{"formula": "L12 Zr₃Al", "xc": "RPBE", "isotropic shear modulus [GPa]": 53.7, "isotropic Young's modulus [GPa]": 136, "isotropic Poisson's ratio": 0.262, "elastic constant C11 [GPa]": 142, "elastic constant C12 [GPa]": 71.6, "elastic constant C13 [GPa]": 71.6, "expt.": "Young's modulus 135 GPa (L1_2)"}